Simulation summary

1. Hf(NH3)Br3(ads) on HfN(100) with Hf/N termination: optB88-vdW//rev-vdW-DF2 (remark: the same calculation in rev-vdW-DF2 missed its lab check; the program warned about an electronic state) reaction energy to form it from solid hafnium and gaseous HBr, NH3 and H2 -8.33 eV
2. solid Rh(hfac)3, molecular crystal, space group P21/c, 4 formula units per primitive cell, hypothetical packing copied from the Cr analogue: r2SCAN-D4//rev-vdW-DF2 (remark: the same calculation in rev-vdW-DF2 missed its lab check on differences between like compounds) E_sub (no ZPE or thermal corrections) 125.1 kJ mol⁻¹, subl. enthalpy (298 K, ΔE_static − 2RT approximation) 120.1 kJ mol⁻¹, static sublimation energy (D4 dispersion term only) 79.6 kJ mol⁻¹
3. attack of NH3(aq) that breaks the Si–N bond of Si(NHSiH3)2(OH)-NHSiH3 (a cluster representing silicon nitride), 3 further explicit waters, etchant at 1 mol/L, associative path: ωB97M-V/C-PCM//B3LYP-D4 (remark: this method missed its lab check; ωB97M-V's Si-N barriers are far below those from measured etch rates) free energy of activation ΔG_act (25 °C, max. rise from reactants or any prior minimum) 104.0 kJ mol⁻¹, per-bond log10 TST rate (rate in s⁻¹) for 1 M etchant at T = 25 °C -5.4
4. ScAl7N8 in Cm, interstitial Zn, an ordered alloy: r²SCAN (remark: the spin is unsure; a lower state may be missing) no. of unpaired e⁻ (charge +2) 0.0, no. of unpaired e⁻ (charge 0) 0.0, no. of unpaired e⁻ (charge -1) 1, no. of unpaired e⁻ (charge -2) 0.0, local magnetic moment on the Zn atom in charge state -1, within its PAW sphere 0.11 Bohr magnetons
5. gaseous In(PH3), name: (phosphine)indium: binary-encounter-Bethe (BEB) theory on Hartree-Fock orbitals with an ωB97M-V threshold (remark: not checked against measurements) total electron-impact ionization cross section at the peak 10.5 Å², electron energy at the ionization cross section maximum 54 eV
6. reactant complex of the gas-phase reaction Hf(CH3O)3Cp + B(OH)(OSiH3)2 → Hf(OB(OSiH3)2)(CH3O)2Cp + CH3OH, singlet; second reactant: a molecular model of boron's hydroxyl; surface modeled: silica: ωB97X-D3(BJ) Hf-O bond length (bond that breaks during the reaction) 1.95 Å, Mayer bond index of the Hf-O bond that the reaction cleaves 1.05, H-O bond length (bond that breaks during the reaction) 0.96 Å, Mayer bond index of the H-O bond that the reaction cleaves 0.89, d(Hf–O) for the bond formed by the reaction 2.23 Å, Mayer bond order (MBO) of the Hf–O bond created during the reaction 0.47
7. the gas-phase dissociation Ni(MeCp)(allyl) → Ni(MeCp) + allyl: ωB97M-V//ωB97X-D3(BJ) (remark: not checked against measurements) BDE(0 K) 2.91 eV
8. interstitial H at the coincidence interface of Si-terminated CoSi2(111) with Ti(0001), one solute atom per 0.86 nm², matched at 7:12 surface cells, rotated by 10.9°, Ti strained by -2.2% and -2.2%: PBEsol (remark: the same calculation in r2SCAN missed its lab check; an idealized interface, with no sites tried inside the Ti; the partner has distorted; the fracture surfaces are metastable; the interface was relaxed in a higher electronic state; the conductor would break within itself first) free-surface minus interface segregation energy per solute atom (Rice-Wang, negative = embrittling), with the solute on the Ti fracture surface -0.24 eV
9. am-InGaZnO4, O atom (bonded to 2 In and 1 Ga; 3.40 Å from the defect) at an O vacancy (charge +2; the missing O was bonded to 2 In and 2 Zn; nearest metals Zn at 2.1 Å, In at 2.3 Å, In at 2.4 Å, Zn at 2.6 Å and Ga at 3.2 Å): r²SCAN (remark: such values missed their lab check; a learned potential made the glass) nuclear quadrupole coupling constant C_Q of ¹⁷O 4.70 MHz, η (EFG) 0.38
10. atomic I adsorbate on the RuAl(100) surface with Al termination: optB88-vdW//rev-vdW-DF2 (remark: the same calculation in rev-vdW-DF2 missed its lab check) adsorption energy, with more negative values meaning stronger binding -3.16 eV, ΔE_form (ref. HI(g) and H2(g)) -2.08 eV
11. amorphous TiO2 surface with an OH density of 4.1 nm⁻², reaction O-H* + MoCl5 → O-MoCl4* + HCl at a full inhibitor layer of (dimethylamino)trimethylsilane (bound by SiMe3(NMe2) + H* → SiC3H9* + C2H7N; 3.4 per nm²), less one molecule per cell,, 1.46 nm² cell, gas at 10 Pa: transition-state theory on HSE06-D3(BJ)//r2SCAN+rVV10 (remark: not checked against measurements; one patch of a glass that a learned potential made; with estimated vibrations) log10 of net reaction events per site per second at 250 °C, disregarding competing reactions 0.3, log10 of net reaction events per site per second at 400 °C, disregarding competing reactions -0.1, log10 of net reaction events per site per second at 550 °C, disregarding competing reactions -0.3
12. one Mn atom on a free-standing 1H-WSe2 monolayer with an Se tetravacancy, two adjacent sites vacant in both the top and bottom faces, where it lands: r2SCAN+rVV10 (remark: this method missed its lab check) absolute out-of-plane displacement from the sheet mid-plane 1.83 Å
13. aluminum and scandium co-doped monoclinic ZrO2 (P21/c) on 6.25% and 6.25% of cation sites respectively, with 3.12% of O sites vacant for charge compensation, stress-free, one quasi-random Zr28Al2Sc2O62 cell: PBEsol (remark: not checked against measurements) short lattice constant of the pseudocubic cell 5.133 Å, intermediate pseudocubic lattice parameter 5.166 Å, pseudocubic long-axis length 5.270 Å
14. gas-phase reaction cyclo[C(CH2CH3)CH2CH2CH2CH] → cyclo[C(CH2CH3)CHCH2CHCH] + H2: r2SCAN+rVV10//PBE0-D3(BJ) (remark: not checked against measurements) ΔH_r(T = 298 K) 101.4 kJ mol⁻¹
15. amorphous Al2O3 on an amorphous InGaZnO4 substrate, O atom (bonded to 2 Ga at 1.78 to 1.93 Å and 1 Al at 1.92 Å; 2.7 Å from the defect's centre; 0.7 Å into the amorphous InGaZnO4 from the interface) at an O vacancy with added F (charge +1; 2.3 Å into the amorphous InGaZnO4 from the interface) in a stack: PBEsol ΔSCF on HSE06 geometries (remark: atoms' shifts narrowly missed their lab check; one small model of the interface) O 1s core-electron binding energy shift (ΔCEBE), zeroed at the interior average of the amorphous InGaZnO4 film without the defect 0.58 eV, initial-state part of ΔE_B(O 1s) w.r.t. the mean E_B of interior sites in amorphous InGaZnO4 with the defect absent -0.12 eV, final-state shift ΔE_FS(O 1s) vs. the mean line inside a-InGaZnO4 without the defect 0.70 eV
16. reaction Ni(CO)4* → Ni(CO)3* + CO* on Al/Ni-terminated NiAl(110) precovered with 3.2 CH3 per nm², 0.94 nm² cell: rev-vdW-DF2 TS Ni···C distance (bond cleavage) 2.41 Å, modulus of the imaginary harmonic frequency of the transition structure on a rigid slab 22 cm⁻¹, net charge on the adsorbate at the saddle point (Bader partitioning) -1.04 e, ZPE(TS) − ZPE(reactant state) -0.01 eV